| Formula | Symmetry | Theory | Result |
|---|---|---|---|
| NaCu$_{2}$TeCl$_{8}$ | P$\bar{1}$ | r2SCAN+U+rVV10 | average Bader volume of Na 9.3 Å³; average Bader volume of Cu 13.8 Å³; average Bader volume of Te 17.2 Å³; average Bader volume of Cl 29.7 Å³ |
| Ca4AsI5 | C2/m | r2SCAN+rVV10 | average Bader volume of Ca 14.6 Å³; average Bader volume of As 43.3 Å³; average Bader volume of I 50.7 Å³ |
| BaPdZrS$_{3}$ | P2$_{1}$/m | r²SCAN | average Bader volume of Ba 25.6 Å³; average Bader volume of Pd 18.1 Å³; average Bader volume of Zr 12.7 Å³; average Bader volume of S 25.9 Å³ |
| RbGaBP$_{2}$O$_{8}$(OH) | P2$_{1}$/c | r²SCAN | average Bader volume of Rb 26.5 Å³; average Bader volume of Ga 6.7 Å³; average Bader volume of H 3.0 Å³; average Bader volume of B 1.1 Å³; average Bader volume of P 2.7 Å³; average Bader volume of O 15.2 Å³ |
| Pd$_{5}$Au$_{2}$Ga | I4/mmm | r²SCAN | average Bader volume of Pd 15.3 Å³; average Bader volume of Au 17.4 Å³; average Bader volume of Ga 11.7 Å³ |
| La$_{4}$CoIr | Cmmm | r²SCAN | average Bader volume of La 31.2 Å³; average Bader volume of Co 30.5 Å³; average Bader volume of Ir 38.0 Å³ |
| Sr$_{3}$YPd$_{8}$ | R3m | r²SCAN | average Bader volume of Sr 17.6 Å³; average Bader volume of Y 16.4 Å³; average Bader volume of Pd 21.1 Å³ |
| Ca2YMgTe4 | P2/m | r2SCAN+rVV10 | average Bader volume of Ca 14.7 Å³; average Bader volume of Y 17.1 Å³; average Bader volume of Mg 7.1 Å³; average Bader volume of Te 45.9 Å³ |
| Na$_{2}$Nb$_{4}$O$_{7}$(SeO$_{3}$)$_{4}$ | P$\bar{1}$ | r²SCAN | average Bader volume of Na 9.1 Å³; average Bader volume of Nb 9.2 Å³; average Bader volume of Se 15.7 Å³; average Bader volume of O 15.4 Å³ |
| LiCaAs | Pnma | r²SCAN | average Bader volume of Li 3.7 Å³; average Bader volume of Ca 14.7 Å³; average Bader volume of As 43.1 Å³ |
| Ti$_{2}$CSb | R$\bar{3}$m | r²SCAN | average Bader volume of Ti 9.8 Å³; average Bader volume of C 14.3 Å³; average Bader volume of Sb 26.8 Å³ |
| Na$_{2}$ZnMn$_{2}$O$_{6}$ | C2/m | r2SCAN+U | average Bader volume of Na 8.1 Å³; average Bader volume of Zn 8.6 Å³; average Bader volume of Mn 6.8 Å³; average Bader volume of O 13.6 Å³ |
| Ti$_{2}$Ir$_{3}$Zn | P4/mmm | r²SCAN | average Bader volume of Ti 8.6 Å³; average Bader volume of Ir 19.8 Å³; average Bader volume of Zn 10.3 Å³ |
| Cs$_{8}$Au$_{3}$Br$_{4}$Cl | R$\bar{3}$m | r2SCAN+rVV10 | average Bader volume of Cs 40.5 Å³; average Bader volume of Au 50.6 Å³; average Bader volume of Br 48.2 Å³; average Bader volume of Cl 41.4 Å³ |
| La$_{17}$Al$_{4}$Ge$_{9}$N$_{33}$ | F$\bar{4}$3m | r²SCAN | average Bader volume of La 19.9 Å³; average Bader volume of Al 3.9 Å³; average Bader volume of Ge 8.6 Å³; average Bader volume of N 16.0 Å³ |
| La$_{3}$Y$_{2}$Bi$_{3}$ | P6$_{3}$/mcm | r2SCAN+rVV10 | average Bader volume of La 29.1 Å³; average Bader volume of Y 20.2 Å³; average Bader volume of Bi 41.8 Å³ |
| Na$_{2}$PmYTe$_{4}$ | P2/m | r2SCAN+rVV10 | average Bader volume of Na 10.1 Å³; average Bader volume of Pm 20.4 Å³; average Bader volume of Y 16.5 Å³; average Bader volume of Te 49.2 Å³ |
| Mg$_{2}$Pd$_{5}$ZnSi$_{2}$ | P4/mbm | r²SCAN | average Bader volume of Mg 6.0 Å³; average Bader volume of Pd 20.8 Å³; average Bader volume of Zn 13.0 Å³; average Bader volume of Si 12.6 Å³ |
| Sr$_{3}$Au$_{4}$Ga$_{2}$ | C2/m | r²SCAN | average Bader volume of Sr 19.2 Å³; average Bader volume of Au 31.2 Å³; average Bader volume of Ga 19.7 Å³ |
| trigonal Li3LuAs2 | P-3m1 | r²SCAN | average Bader volume of Li 3.5 Å³; average Bader volume of Lu 15.4 Å³; average Bader volume of As 37.4 Å³ |
| MgZnTe$_{2}$ | I$\bar{4}$2d | r2SCAN+rVV10 | average Bader volume of Mg 7.6 Å³; average Bader volume of Zn 17.0 Å³; average Bader volume of Te 49.1 Å³ |
| Y$_{4}$Ir$_{7}$Sn$_{6}$ | Im$\bar{3}$m | r²SCAN | average Bader volume of Y 14.3 Å³; average Bader volume of Ir 22.7 Å³; average Bader volume of Sn 19.5 Å³ |
| RhPt$_{3}$Ga$_{2}$ | Pmc2$_{1}$ | r²SCAN | average Bader volume of Rh 15.3 Å³; average Bader volume of Pt 17.4 Å³; average Bader volume of Ga 10.1 Å³ |
| Li$_{3}$Fe$_{2}$Cl$_{8}$ | C2/m | r2SCAN+U | average Bader volume of Li 3.7 Å³; average Bader volume of Fe 12.2 Å³; average Bader volume of Cl 30.5 Å³ |
| NpGe$_{2}$F$_{8}$ | C2/m | r2SCAN+rVV10 | average Bader volume of Np 15.8 Å³; average Bader volume of Ge 19.0 Å³; average Bader volume of F 13.1 Å³ |
| Er$_{2}$Mo$_{3}$O$_{10}$(SeO$_{3}$)$_{2}$·H$_{2}$O | P2$_{1}$/m | r²SCAN | average Bader volume of Er 12.4 Å³; average Bader volume of Mo 9.0 Å³; average Bader volume of H 1.7 Å³; average Bader volume of Se 15.1 Å³; average Bader volume of O 14.5 Å³ |
| TbBiBr$_{6}$ | C2 | r2SCAN+rVV10 | average Bader volume of Tb 16.4 Å³; average Bader volume of Bi 21.7 Å³; average Bader volume of Br 39.6 Å³ |
| C11H14N2O | C2/c | r2SCAN+rVV10 | average Bader volume of C 8.6 Å³; average Bader volume of H 6.3 Å³; average Bader volume of O 17.4 Å³; average Bader volume of N 22.7 Å³ |
| BaAu6Sn4 | P-6 | r²SCAN | average Bader volume of Ba 26.8 Å³; average Bader volume of Au 25.0 Å³; average Bader volume of Sn 22.0 Å³ |
| ZrWCr | Imma | r²SCAN | average Bader volume of Zr 14.6 Å³; average Bader volume of W 22.1 Å³; average Bader volume of Cr 14.7 Å³ |
| Cs$_{3}$Re$_{2}$OCl$_{10}$ | I4/mmm | r2SCAN+rVV10 | average Bader volume of Cs 35.8 Å³; average Bader volume of Re 12.5 Å³; average Bader volume of O 13.1 Å³; average Bader volume of Cl 30.7 Å³ |
| Hf$_{2}$AlB$_{6}$ | P6/mmm | r²SCAN | average Bader volume of Hf 11.3 Å³; average Bader volume of Al 4.4 Å³; average Bader volume of B 9.6 Å³ |